We ran r2SCAN+rVV10 on a bilayer of GaSe-type Ga2SSe (Se-Ga-Ga-S from the bottom) on GaSe-type Ga2SSe (S-Ga-Ga-Se from the bottom) sliding from AbbA BccB to AbbA CaaC stacking (sites lettered from the bottom, anions in capitals) (remark: not checked against measurements) and found that its activation energy per unit area for layer sliding is 1.049 meV Å⁻², its single-layer 2D elastic constant C11 is 88.6 N/m and its single-layer 2D elastic constant C12 is 21.9 N/m.

When a bilayer of H-WSTe (S-W-Te from the bottom) on H-WSTe (Te-W-S from the bottom) sliding from AbA BcB to AbA CaC stacking (stacking listed bottom to top, anions in uppercase) is calculated with r2SCAN+rVV10 (remark: not checked against measurements), the activation energy per unit area for layer sliding is 1.782 meV Å⁻², the maximum lateral force per unit area during interlayer sliding is 465 MPa, the single-layer 2D elastic constant C11 is 125.8 N/m and the single-layer 2D elastic constant C12 is 21.8 N/m.